DFT results

We ran transition-state theory on optB88-vdW//r2SCAN+rVV10 on the reaction C2H3O2* + H2O → AcOH + OH* at a full inhibitor layer of acetic acid (bound by AcOH + OH* → C2H3O2* + H2O; 5.6 per nm²) on Cu2O(100) with 5.6 bridging OH per nm² (a model of copper's native oxide) (1.43 nm² cell, gas at 10 Pa) (remark: r2SCAN+rVV10 missed its lab check on layers' densities and losses; the reference surface relaxed to a lower form; the top comes before the co-reactant splits) and found that its log10 of the net rate per site in s⁻¹, ignoring competing reactions (150 °C) is -5.9, its log10 of the net rate per site in s⁻¹, ignoring competing reactions (250 °C) is -4.7, its log10 of the net rate per site in s⁻¹, ignoring competing reactions (350 °C) is -3.9 and its log10 of the net rate per site in s⁻¹, ignoring competing reactions (450 °C) is -3.3. We ran transition-state theory on rev-vdW-DF2//r2SCAN+rVV10 on the reaction O-H* + HfCp2Cl2 → O-Hf(C5H5)Cl2* + CpH (HfCp2Cl2 = dichlorobis(cyclopentadienyl)hafnium) at a full inhibitor layer of bis(dimethylamino)dimethylsilane (bound by SiMe2(NMe2)2 + H* → SiC4H12N* + C2H7N; 1.7 per nm²), less one molecule per cell, on amorphous HfO2 with 6.7×10¹⁴ OH/cm² (1.19 nm² supercell, gas pressure 10 Pa) (remark: not checked against measurements; from a constrained structure, not a true saddle; one patch of a glass that a learned potential made; with estimated vibrations) and found that its log10 of the net rate per site in s⁻¹, ignoring competing reactions (150 °C) is -16.4, its log10 of the net rate per site in s⁻¹, ignoring competing reactions (250 °C) is -13.6 and its log10 of the net rate per site in s⁻¹, ignoring competing reactions (350 °C) is -11.8. When the reaction NH2* + triazole → C2H2N3* + NH3 (triazole = 1,2,4-triazole) on amorphous Si3N4 with 4.3 NH2 and 4.3 NH per nm² (1.16 nm² cell, gas at 10 Pa) is calculated with transition-state theory on HSE06-D3(BJ)//r2SCAN+rVV10 (remark: r2SCAN+rVV10 missed its lab check on sticking probabilities; a lower path may exist; its edge-sharing tetrahedra may be unusually reactive; one patch of a glass that a learned potential made; the slab has a lower form), the log10 of the net rate per site in s⁻¹, ignoring competing reactions (150 °C) is -5.5, the log10 of the net rate per site in s⁻¹, ignoring competing reactions (250 °C) is -4.5, the log10 of the net rate per site in s⁻¹, ignoring competing reactions (350 °C) is -3.9 and the log10 of the net rate per site in s⁻¹, ignoring competing reactions (450 °C) is -3.4. We ran transition-state theory on ωB97M-V//r2SCAN+rVV10 on the reaction O-H* + Mo(NtBu)2(NMe2)2 → O-Mo(NtBu)2(NMe2)* + HNMe2 (Mo(NtBu)2(NMe2)2 = bis(tert-butylimido)bis(dimethylamido)molybdenum) at a full inhibitor layer of butylphosphonic acid (bound by BuPO3H2 + OH* → PC4H10O3* + H2O; 3.4 per nm²), less one molecule per cell, on amorphous SiO2 with 4.1×10¹⁴ OH/cm² (1.45 nm² supercell, gas pressure 10 Pa) (remark: not checked against measurements; a lower path may exist; one patch of a glass that a learned potential made; the slab has a lower form; with estimated vibrations) and found that its log10 of the net rate per site in s⁻¹, ignoring competing reactions (150 °C) is -7.6, its log10 of the net rate per site in s⁻¹, ignoring competing reactions (250 °C) is -6.1 and its log10 of the net rate per site in s⁻¹, ignoring competing reactions (350 °C) is -5.2. We ran transition-state theory on optB88-vdW//r2SCAN+rVV10 on the reaction HfCp2Cl2 → C10H9Cl2Hf* + H* (by C-H scission; HfCp2Cl2 = dichlorobis(cyclopentadienyl)hafnium) at a full inhibitor layer of acetylacetone (enol) (bound by Hacac → C5H7O2* + ½ H2; 2.5 per nm²), less one molecule per cell, on clean ruthenium (0001) surface (1.57 nm² supercell, gas pressure 10 Pa) (remark: not checked against measurements; assumes that the H is carried off; with estimated vibrations) and found that its log10 of the net rate per site in s⁻¹, ignoring competing reactions (150 °C) is 1.0, its log10 of the net rate per site in s⁻¹, ignoring competing reactions (250 °C) is 0.7 and its log10 of the net rate per site in s⁻¹, ignoring competing reactions (350 °C) is 0.4. We ran transition-state theory on r2SCAN+rVV10 on the reaction HfCp(NMe2)3 → C11H22HfN3* + H* (by C-H scission; HfCp(NMe2)3 = (cyclopentadienyl)tris(dimethylamido)hafnium) at a full inhibitor layer of 3-hexyne (bound by hexyne → C6H9* + ½ H2; 2.7 per nm²) on clean copper (111) surface (1.48 nm² supercell, gas pressure 10 Pa) (remark: not checked against measurements; a product has no bond to the surface, and might desorb; an unconfirmed saddle; assumes that the H is carried off; the inhibitors move aside, over an unknown barrier; with estimated vibrations) and found that its log10 of the net rate per site in s⁻¹, ignoring competing reactions (150 °C) is -11.9, its log10 of the net rate per site in s⁻¹, ignoring competing reactions (250 °C) is -10.1 and its log10 of the net rate per site in s⁻¹, ignoring competing reactions (350 °C) is -8.9. We ran transition-state theory on rev-vdW-DF2//r2SCAN+rVV10 on the reaction SiH(NMe2)3 → Si(NMe2)3* + H* (SiH(NMe2)3 = tris(dimethylamino)silane) at a full inhibitor layer of (dimethylamino)trimethylsilane (bound by SiMe3(NMe2) → SiC5H14N* + ½ H2; 2.0 per nm²), less one molecule per cell, on bare W(110) (1.48 nm² cell, gas at 10 Pa) (remark: not checked against measurements; from a constrained structure, not a true saddle; with estimated vibrations) and found that its log10 of the net rate per site in s⁻¹, ignoring competing reactions (150 °C) is 4.3, its log10 of the net rate per site in s⁻¹, ignoring competing reactions (250 °C) is 4.3 and its log10 of the net rate per site in s⁻¹, ignoring competing reactions (350 °C) is 4.2. We ran transition-state theory on optB88-vdW//r2SCAN+rVV10 on the reaction C2H3O2* → C2H3O* + O* at a full inhibitor layer of acetic acid (bound by AcOH → C2H3O2* + ½ H2; 5.6 per nm²) on pristine TiN(100) (slab cell with a surface area of 1.78 nm²) (remark: r2SCAN+rVV10 missed its lab check on layers' densities and losses; faster ways of decomposing weren't searched; the product can fall back, so it assumes a further step that takes 1 s; the products may lie far above their lowest places) and found that its log10 of the net rate per site in s⁻¹, ignoring competing reactions (150 °C) is -23.0, its log10 of the net rate per site in s⁻¹, ignoring competing reactions (250 °C) is -18.6, its log10 of the net rate per site in s⁻¹, ignoring competing reactions (350 °C) is -15.6 and its log10 of the net rate per site in s⁻¹, ignoring competing reactions (450 °C) is -13.5. We ran transition-state theory on rev-vdW-DF2//r2SCAN+rVV10 on the reaction Mo(CO)6 → Mo(CO)5* + CO at a full inhibitor layer of bis(dimethylamino)dimethylsilane (bound by SiMe2(NMe2)2 + H* → SiC4H12N* + C2H7N; 1.8 per nm²), less one molecule per cell, on amorphous Al2O3 with 7.2×10¹⁴ OH/cm² (1.11 nm² supercell, gas pressure 10 Pa) (remark: not checked against measurements; an unconfirmed saddle; one patch of a glass that a learned potential made; the slab has a lower form; with estimated vibrations) and found that its log10 of the net rate per site in s⁻¹, ignoring competing reactions (150 °C) is -7.1, its log10 of the net rate per site in s⁻¹, ignoring competing reactions (250 °C) is -5.9 and its log10 of the net rate per site in s⁻¹, ignoring competing reactions (350 °C) is -5.0. We ran transition-state theory on HSE06-D3(BJ)//r2SCAN+rVV10 on the reaction O-H* + MoCl5 → O-MoCl4* + HCl at a full inhibitor layer of bis(dimethylamino)dimethylsilane (bound by SiMe2(NMe2)2 + H* → SiC4H12N* + C2H7N; 2.0 per nm²), less one molecule per cell, on amorphous TiO2 with 4.1×10¹⁴ OH/cm² (1.46 nm² supercell, gas pressure 10 Pa) (remark: not checked against measurements; one patch of a glass that a learned potential made; with estimated vibrations) and found that its log10 of the net rate per site in s⁻¹, ignoring competing reactions (250 °C) is 3.1, its log10 of the net rate per site in s⁻¹, ignoring competing reactions (400 °C) is 3.7 and its log10 of the net rate per site in s⁻¹, ignoring competing reactions (550 °C) is 3.1. When the reaction C2F3O* → CF3* + CO* at a full inhibitor layer of CF3COOH (bound by CF3COOH → C2OF3* + O* + ½ H2; 3.9 per nm²) on bare Mo(110) (1.54 nm² cell) is calculated with transition-state theory on rev-vdW-DF2//r2SCAN+rVV10 (remark: r2SCAN+rVV10 missed its lab check on layers' densities and losses; faster ways of decomposing weren't searched; the product can fall back, so it assumes a further step that takes 1 s; the products may lie far above their lowest places), the log10 of the net rate per site in s⁻¹, ignoring competing reactions (150 °C) is -16.4, the log10 of the net rate per site in s⁻¹, ignoring competing reactions (250 °C) is -13.2, the log10 of the net rate per site in s⁻¹, ignoring competing reactions (350 °C) is -11.1 and the log10 of the net rate per site in s⁻¹, ignoring competing reactions (450 °C) is -9.6. We ran transition-state theory on HSE06-D3(BJ)//r2SCAN+rVV10 on the reaction O-H* + Hf(OiPr)4 → O-Hf(OiPr)3* + iPrOH (Hf(OiPr)4 = tetraisopropoxohafnium) on wz-CoO(0001) with 5.7 bridging OH nm⁻², as a model of the native oxide on cobalt (1.40 nm² supercell, gas pressure 10 Pa) (remark: r2SCAN+rVV10 missed its lab check on sticking probabilities; includes a rearrangement of the surface) and found that its log10 of the net rate per site in s⁻¹, ignoring competing reactions (150 °C) is 4.1, its log10 of the net rate per site in s⁻¹, ignoring competing reactions (250 °C) is 4.1, its log10 of the net rate per site in s⁻¹, ignoring competing reactions (350 °C) is 4.0 and its log10 of the net rate per site in s⁻¹, ignoring competing reactions (450 °C) is 4.0.